La$_{3}$CoAl$_{3}$Ge$_{2}$ in #189
functional: r²SCAN
3p-projected electron count per Al site in the occupied bands: 2.0
centre of gravity of the occupied Al 3p states with respect to the Fermi energy: -2.92 eV
4s-projected electron count per Ge site in the occupied bands: 1.3
centre of gravity of the occupied Ge 4s states with respect to the Fermi energy: -8.38 eV
4p-projected electron count per Ge site in the occupied bands: 2.9
centre of gravity of the occupied Ge 4p states with respect to the Fermi energy: -2.25 eV

KCrAs$_{2}$O$_{7}$ in #2
functional: r²SCAN+U
4p-projected electron count per As site in the occupied bands: 1.2
centroid of the occupied As 4p PDOS (E$_{VBM}$ = 0): -5.44 eV
2p-projected electron count per O site in the occupied bands: 5.0
centroid of the occupied O 2p PDOS (E$_{VBM}$ = 0): -3.13 eV

Tl$_{2}$ZnV$_{3}$F$_{12}$ in #12
functional: r²SCAN+U
6s-projected electron count per Tl site in the occupied bands: 1.9
centre of gravity of the occupied Tl 6s states with respect to the Fermi energy: -5.70 eV
6p-projected electron count per Tl site in the occupied bands: 0.3
centre of gravity of the occupied Tl 6p states with respect to the Fermi energy: -6.30 eV
3d-projected electron count per Zn site in the occupied bands: 10
centre of gravity of the occupied Zn 3d states with respect to the Fermi energy: -6.25 eV

La$_{2}$CePt$_{3}$Sn$_{3}$ in #38
functional: r²SCAN
5d-projected electron count per La site in the occupied bands: 2.2
centre of gravity of the occupied La 5d states with respect to the Fermi energy: -2.97 eV
4f-projected electron count per La site in the occupied bands: 0.2
centre of gravity of the occupied La 4f states with respect to the Fermi energy: -2.35 eV
5d-projected electron count per Ce site in the occupied bands: 2.2
centre of gravity of the occupied Ce 5d states with respect to the Fermi energy: -2.99 eV

Fe2CoAl in Immm
functional: r²SCAN
3d-projected electron count per Fe site in the occupied bands: 6.8
centre of gravity of the occupied Fe 3d states with respect to the Fermi energy: -2.61 eV
3d-projected electron count per Co site in the occupied bands: 7.9
centre of gravity of the occupied Co 3d states with respect to the Fermi energy: -2.38 eV
3p-projected electron count per Al site in the occupied bands: 2.6
centre of gravity of the occupied Al 3p states with respect to the Fermi energy: -3.95 eV

Rb$_{3}$IrF$_{8}$ in #186
functional: r²SCAN
4p-projected electron count per Rb site in the occupied bands: 6.0
centroid of the occupied Rb 4p PDOS (E$_{VBM}$ = 0): -8.08 eV
5d-projected electron count per Ir site in the occupied bands: 6.1
centroid of the occupied Ir 5d PDOS (E$_{VBM}$ = 0): -3.89 eV
2p-projected electron count per F site in the occupied bands: 5.6
centroid of the occupied F 2p PDOS (E$_{VBM}$ = 0): -3.26 eV

Au3GaAl in Pmmn
functional: r²SCAN
5d-projected electron count per Au site in the occupied bands: 9.6
centre of gravity of the occupied Au 5d states with respect to the Fermi energy: -5.25 eV
4s-projected electron count per Ga site in the occupied bands: 1.5
centre of gravity of the occupied Ga 4s states with respect to the Fermi energy: -6.40 eV
4p-projected electron count per Ga site in the occupied bands: 2.3
centre of gravity of the occupied Ga 4p states with respect to the Fermi energy: -3.96 eV

AgCdAsTe3 in Cc
functional: r²SCAN+rVV10
4d-projected electron count per Ag site in the occupied bands: 9.9
centroid of the occupied Ag 4d PDOS (E$_{VBM}$ = 0): -3.85 eV
4d-projected electron count per Cd site in the occupied bands: 10
centroid of the occupied Cd 4d PDOS (E$_{VBM}$ = 0): -8.65 eV
4s-projected electron count per As site in the occupied bands: 1.8
centroid of the occupied As 4s PDOS (E$_{VBM}$ = 0): -10.90 eV

CoHf$_{3}$S$_{6}$ in #148
functional: r²SCAN
3d-projected electron count per Co site in the occupied bands: 7.7
centre of gravity of the occupied Co 3d states with respect to the Fermi energy: -2.15 eV
5d-projected electron count per Hf site in the occupied bands: 2.8
3p-projected electron count per S site in the occupied bands: 4.6
centre of gravity of the occupied S 3p states with respect to the Fermi energy: -4.48 eV

In$_{2}$AlN$_{3}$ in #36
functional: r²SCAN
2p-projected electron count per N site in the occupied bands: 4.3
centroid of the occupied N 2p PDOS (E$_{VBM}$ = 0): -2.16 eV

Cs$_{3}$PbHg$_{2}$F$_{9}$ in #164
functional: r²SCAN
5d-projected electron count per Hg site in the occupied bands: 9.9
centroid of the occupied Hg 5d PDOS (E$_{VBM}$ = 0): -4.92 eV
2p-projected electron count per F site in the occupied bands: 5.7
centroid of the occupied F 2p PDOS (E$_{VBM}$ = 0): -3.27 eV

La$_{6}$GaSn$_{2}$ in #189
functional: r²SCAN
5d-projected electron count per La site in the occupied bands: 2.1
centre of gravity of the occupied La 5d states with respect to the Fermi energy: -1.24 eV
4f-projected electron count per La site in the occupied bands: 0.1
centre of gravity of the occupied La 4f states with respect to the Fermi energy: -0.89 eV
4s-projected electron count per Ga site in the occupied bands: 1.2
centre of gravity of the occupied Ga 4s states with respect to the Fermi energy: -5.67 eV

La$_{3}$Au$_{4}$Al$_{7}$ in #12
functional: r²SCAN
3p-projected electron count per Al site in the occupied bands: 2.2
centre of gravity of the occupied Al 3p states with respect to the Fermi energy: -3.07 eV

CsRb$_{2}$TlCl$_{4}$ in #10
functional: r²SCAN+rVV10
6p-projected electron count per Tl site in the occupied bands: 0.7
3p-projected electron count per Cl site in the occupied bands: 5.7
centroid of the occupied Cl 3p PDOS (E$_{VBM}$ = 0): -1.05 eV

K$_{3}$Ti$_{2}$Cl$_{9}$ in #36
functional: r²SCAN+U+rVV10
3p-projected electron count per K site in the occupied bands: 6.0
centroid of the occupied K 3p PDOS (E$_{VBM}$ = 0): -13.40 eV
3d-projected electron count per Ti site in the occupied bands: 2.5
3p-projected electron count per Cl site in the occupied bands: 5.5
centroid of the occupied Cl 3p PDOS (E$_{VBM}$ = 0): -3.32 eV

Li$_{3}$Tl$_{3}$PdO$_{8}$ in #166
functional: r²SCAN
2p-projected electron count per O site in the occupied bands: 5.0
centroid of the occupied O 2p PDOS (E$_{VBM}$ = 0): -2.35 eV

Nb$_{2}$VSb in #131
functional: r²SCAN
4d-projected electron count per Nb site in the occupied bands: 4.5
centre of gravity of the occupied Nb 4d states with respect to the Fermi energy: -2.06 eV
3d-projected electron count per V site in the occupied bands: 4.0
centre of gravity of the occupied V 3d states with respect to the Fermi energy: -1.29 eV
5s-projected electron count per Sb site in the occupied bands: 1.4
centre of gravity of the occupied Sb 5s states with respect to the Fermi energy: -10.70 eV

La7GeBi2N2 in I4/mmm
functional: r²SCAN+rVV10
5d-projected electron count per La site in the occupied bands: 1.9
centre of gravity of the occupied La 5d states with respect to the Fermi energy: -2.16 eV
4f-projected electron count per La site in the occupied bands: 0.2
centre of gravity of the occupied La 4f states with respect to the Fermi energy: -2.02 eV
4s-projected electron count per Ge site in the occupied bands: 1.4
centre of gravity of the occupied Ge 4s states with respect to the Fermi energy: -8.07 eV

Ca3Ir2In3 in Pnma
functional: r²SCAN
5d-projected electron count per Ir site in the occupied bands: 8.4
centre of gravity of the occupied Ir 5d states with respect to the Fermi energy: -2.18 eV
5s-projected electron count per In site in the occupied bands: 1.4
centre of gravity of the occupied In 5s states with respect to the Fermi energy: -5.75 eV
5p-projected electron count per In site in the occupied bands: 2.5
centre of gravity of the occupied In 5p states with respect to the Fermi energy: -2.43 eV

Ag$_{3}$TaTe$_{4}$ in #215
functional: r²SCAN+rVV10
5p-projected electron count per Te site in the occupied bands: 4.5
centroid of the occupied Te 5p PDOS (E$_{VBM}$ = 0): -2.64 eV

RbNbOCl$_{4}$ in #5
functional: r²SCAN+rVV10
3p-projected electron count per Cl site in the occupied bands: 5.4
centroid of the occupied Cl 3p PDOS (E$_{VBM}$ = 0): -1.24 eV

Ca$_{2}$AlGe$_{2}$ in #12
functional: r²SCAN
3p-projected electron count per Al site in the occupied bands: 2.2
centre of gravity of the occupied Al 3p states with respect to the Fermi energy: -4.32 eV
4s-projected electron count per Ge site in the occupied bands: 1.5
centre of gravity of the occupied Ge 4s states with respect to the Fermi energy: -8.50 eV
4p-projected electron count per Ge site in the occupied bands: 3.6
centre of gravity of the occupied Ge 4p states with respect to the Fermi energy: -2.57 eV

La$_{2}$IrAu in #11
functional: r²SCAN
5d-projected electron count per La site in the occupied bands: 2.2
centre of gravity of the occupied La 5d states with respect to the Fermi energy: -2.47 eV
4f-projected electron count per La site in the occupied bands: 0.2
centre of gravity of the occupied La 4f states with respect to the Fermi energy: -2.13 eV
5d-projected electron count per Ir site in the occupied bands: 8.1
centre of gravity of the occupied Ir 5d states with respect to the Fermi energy: -2.33 eV

C$_{7}$H$_{4}$F$_{2}$O$_{2}$ in #14
functional: r²SCAN+rVV10
2p-projected electron count per F site in the occupied bands: 5.3
centroid of the occupied F 2p PDOS (E$_{VBM}$ = 0): -5.75 eV

ordered Ta$_{1.5}$Nb$_{1.5}$B$_{2}$ in #38
functional: r²SCAN
5d-projected electron count per Ta site in the occupied bands: 3.9
centre of gravity of the occupied Ta 5d states with respect to the Fermi energy: -2.73 eV
4d-projected electron count per Nb site in the occupied bands: 4.2
centre of gravity of the occupied Nb 4d states with respect to the Fermi energy: -2.42 eV
2p-projected electron count per B site in the occupied bands: 2.6
centre of gravity of the occupied B 2p states with respect to the Fermi energy: -3.53 eV

Ag$_{2}$Te$_{2}$Se$_{3}$ in #2
functional: r²SCAN+rVV10
4p-projected electron count per Se site in the occupied bands: 4.5
centre of gravity of the occupied Se 4p states with respect to the Fermi energy: -3.58 eV

BiTeSe in #12
functional: r²SCAN+rVV10
6s-projected electron count per Bi site in the occupied bands: 1.9
centroid of the occupied Bi 6s PDOS (E$_{VBM}$ = 0): -10.66 eV
6p-projected electron count per Bi site in the occupied bands: 2.5
5s-projected electron count per Te site in the occupied bands: 1.9
centroid of the occupied Te 5s PDOS (E$_{VBM}$ = 0): -10.98 eV
5p-projected electron count per Te site in the occupied bands: 4.2

HgZr$_{2}$I$_{4}$ in #12
functional: r²SCAN+rVV10
5d-projected electron count per Hg site in the occupied bands: 10
centroid of the occupied Hg 5d PDOS (E$_{VBM}$ = 0): -6.07 eV
4d-projected electron count per Zr site in the occupied bands: 3.2
centroid of the occupied Zr 4d PDOS (E$_{VBM}$ = 0): -2.15 eV
5p-projected electron count per I site in the occupied bands: 5.2
centroid of the occupied I 5p PDOS (E$_{VBM}$ = 0): -4.10 eV

Fe$_{2}$Ni$_{8}$Rh in #12
functional: r²SCAN
3d-projected electron count per Fe site in the occupied bands: 6.6
centre of gravity of the occupied Fe 3d states with respect to the Fermi energy: -3.51 eV
3d-projected electron count per Ni site in the occupied bands: 8.8
centre of gravity of the occupied Ni 3d states with respect to the Fermi energy: -2.27 eV
4d-projected electron count per Rh site in the occupied bands: 8.4
centre of gravity of the occupied Rh 4d states with respect to the Fermi energy: -3.14 eV

Na$_{3}$(CO$_{3}$)Cl in #167
functional: r²SCAN
2p-projected electron count per C site in the occupied bands: 1.4
centroid of the occupied C 2p PDOS (E$_{VBM}$ = 0): -5.67 eV
2p-projected electron count per O site in the occupied bands: 4.9
centroid of the occupied O 2p PDOS (E$_{VBM}$ = 0): -2.80 eV
3p-projected electron count per Cl site in the occupied bands: 5.8
centroid of the occupied Cl 3p PDOS (E$_{VBM}$ = 0): -2.12 eV

Li$_{2}$UMo$_{2}$O$_{10}$ in #2
functional: r²SCAN
6d-projected electron count per U site in the occupied bands: 1.6
centroid of the occupied U 6d PDOS (E$_{VBM}$ = 0): -2.99 eV
5f-projected electron count per U site in the occupied bands: 2.6
centroid of the occupied U 5f PDOS (E$_{VBM}$ = 0): -1.51 eV
4d-projected electron count per Mo site in the occupied bands: 3.4
centroid of the occupied Mo 4d PDOS (E$_{VBM}$ = 0): -3.62 eV

Sc$_{2}$Zn$_{2}$Al in #71
functional: r²SCAN
3d-projected electron count per Sc site in the occupied bands: 1.9
centre of gravity of the occupied Sc 3d states with respect to the Fermi energy: -1.40 eV
3d-projected electron count per Zn site in the occupied bands: 9.9
centre of gravity of the occupied Zn 3d states with respect to the Fermi energy: -7.56 eV
3p-projected electron count per Al site in the occupied bands: 3.3
centre of gravity of the occupied Al 3p states with respect to the Fermi energy: -2.63 eV